{"compound": "CrSbSe", "space_group": "P213", "system": "(001) surface, 6.3 Å film", "method": "r2SCAN", "surface energy [J/m2]": 0.61}
{"compound": "Zn3Mo2O9", "space_group": "P21/m", "system": "Ga substituting for Zn (site 3 of 3), 1 in 6", "method": "LDA", "remark": "doubtful", "net spin moment of the cell [μB]": 0.333, "largest spin moment on one atom [μB]": 0.111}
{"compound": "ζ′-SnAu5", "method": "r2SCAN", "formation energy [eV/atom]": -0.01, "measured": "formation enthalpy = -34.8 kJ/mol, or -0.0601 eV/atom (ζ′, hcp)"}
{"compound": "InPd2(110) slab", "space_group": "No. 12", "system": "slab thickness = 11.1 Å", "method": "PBEsol", "surface energy [J/m2]": 1.59}